Computed values

When a Ga atom (bonded to 4 O at 1.83 to 1.86 Å) (the lower in coupling of 2 such) in amorphous oxide of Ga and Zn in the atomic ratio 5:1 (defect-free, quenched sample 2) is calculated with HSE06 on r2SCAN geometries (remark: such values missed their lab check; a learned potential made the glass), the quadrupole coupling C_Q of ⁷¹Ga is 9.7 MHz.
We ran r²SCAN on a Ga atom (bonded to 4 O; 2.40 Å from the defect) at interstitial H (charge -1; as a hydroxyl; nearest metals Ga at 2.4 Å, Zn at 2.6 Å, Ga at 2.6 Å, In at 2.7 Å and In at 2.9 Å) in non-crystalline InGaZnO₄ formed by cooling at 3 kelvin per picosecond (remark: such values missed their lab check; a learned potential made the glass; metals trap two of the electrons, and in HSE06 such forms are almost never as stable as charge +1; includes a lasting rearrangement of the glass) and found that its quadrupole coupling C_Q of ⁷¹Ga is -10.6 MHz and its field-gradient asymmetry η is 0.44.
We ran HSE06 on r2SCAN geometries on a Ga atom (neighbours O at 1.83, 1.87 and 1.89 Å; H at 1.60 Å; nearest metal Ga at 3.14 Å; 1.6 Å from the defect) at interstitial H (charge -1; as H on metal; nearest metals Ga at 1.6 Å, In at 2.1 Å, Ga at 2.9 Å, Ga at 3.3 Å and Ga at 3.7 Å) in In-Ga-Zn oxide (amorphous, 2:1:1 metal atomic ratio) (remark: such values missed their lab check; a learned potential made the glass; usually not the lowest form at this charge; includes a lasting rearrangement of the glass) and found that its quadrupole coupling C_Q of ⁷¹Ga is -14.5 MHz and its field-gradient asymmetry η is 0.10.
We ran r2SCAN with semicore states on a Ga atom (bonded to 4 O at 1.81 to 1.91 Å) in amorphous oxide of Ga and Zn in the atomic ratio 1:1 (defect-free, quenched sample 2) (remark: such values missed their lab check; a learned potential made the glass) and found that its quadrupole coupling C_Q of ⁷¹Ga is 17.6 MHz.
We ran LAK on r2SCAN geometries on a Ga atom (neighbours O at 1.80, 1.81, 1.93 and 1.99 Å; nearest metal Zn at 2.96 Å; 2.63 Å from the defect) at interstitial H (charge +1; as a hydroxyl; nearest metals In at 2.6 Å, Ga at 2.6 Å, In at 2.7 Å, Ga at 2.7 Å and Ga at 3.0 Å) in amorphous In-Ga-Zn oxide (In:Ga:Zn = 2:2:1) (remark: such values missed their lab check; a learned potential made the glass) and found that its quadrupole coupling C_Q of ⁷¹Ga is -39.8 MHz and its field-gradient asymmetry η is 0.30.
When a Ga atom (bonded to 6 O; 3.91 Å from the defect) at interstitial H (charge -1; as H on metal; nearest metals In at 1.8 Å, Ga at 1.9 Å, Ga at 3.2 Å, In at 3.3 Å and Ga at 3.7 Å) in amorphous oxide of In and Ga in the atomic ratio 1:2 is calculated with r²SCAN (remark: such values missed their lab check; a learned potential made the glass; usually not the lowest form at this charge), the quadrupole coupling C_Q of ⁷¹Ga is -20.0 MHz and the field-gradient asymmetry η is 0.74.
When a Ga atom (bonded to 4 O; 2.78 Å from the defect) at interstitial H (charge -1; as a hydroxyl; nearest metals Zn at 2.4 Å, Zn at 2.4 Å, Zn at 2.5 Å, Ga at 2.8 Å and In at 3.0 Å) in amorphous In-Ga-Zn oxide (In:Ga:Zn = 1:1:2) is calculated with LAK on r2SCAN geometries (remark: such values missed their lab check; a learned potential made the glass; it may ionize in a larger cell; metals trap two of the electrons, and in HSE06 such forms are almost never as stable as charge +1), the quadrupole coupling C_Q of ⁷¹Ga is 6.5 MHz.
We ran HSE06 on r2SCAN geometries on a Ga atom (bonded to 5 O at 1.85 to 1.97 Å) in In-Ga-Zn oxide (amorphous, 2:3:1 metal atomic ratio) (defect-free, quenched sample 2) (remark: such values missed their lab check; a learned potential made the glass; the sign means little, as η is near 1) and found that its quadrupole coupling C_Q of ⁷¹Ga is 9.1 MHz.
When a Ga atom (bonded to 4 O at 1.83 to 1.92 Å) in amorphous In-Ga-Zn oxide (In:Ga:Zn = 1:3:2) (defect-free, quenched sample 4) is calculated with HSE06 on r2SCAN geometries (remark: such values missed their lab check; a learned potential made the glass), the quadrupole coupling C_Q of ⁷¹Ga is 22.4 MHz.
We ran HSE06 on r2SCAN geometries on a Ga atom (bonded to 4 O; 2.75 Å from the defect) at interstitial H (charge -1; as H on metal; nearest metals Ga at 1.6 Å, Ga at 2.3 Å, Ga at 2.6 Å, Ga at 2.7 Å and Ga at 3.1 Å) in Ga₂O₃ with an amorphous structure (remark: such values missed their lab check; a learned potential made the glass; usually not the lowest form at this charge; includes a lasting rearrangement of the glass) and found that its quadrupole coupling C_Q of ⁷¹Ga is 13.7 MHz.
We ran HSE06 on r2SCAN geometries on a Ga atom (bonded to 4 O; 3.19 Å from the defect) at an O vacancy holding one H (charge +1; as H on metal; the missing O was bonded to 2 Ga and 1 Zn; nearest metals Ga at 1.8 Å, Zn at 2.0 Å, Ga at 2.5 Å, Zn at 3.1 Å and Ga at 3.3 Å) in amorphous oxide of Ga and Zn in the atomic ratio 2:1 (remark: such values missed their lab check; a learned potential made the glass) and found that its quadrupole coupling C_Q of ⁷¹Ga is -15.8 MHz.
We ran HSE06 on r2SCAN geometries on a Ga atom (bonded to 4 O; to 5 O without the defect; 2.35 Å from the defect) at interstitial H (charge +1; as a hydroxyl; nearest metals Ga at 2.3 Å, Ga at 2.3 Å, Ga at 2.5 Å, Ga at 2.9 Å and In at 3.2 Å) in amorphous In-Ga oxide (In:Ga = 1:1) (remark: such values missed their lab check; a learned potential made the glass) and found that its quadrupole coupling C_Q of ⁷¹Ga is -14.2 MHz.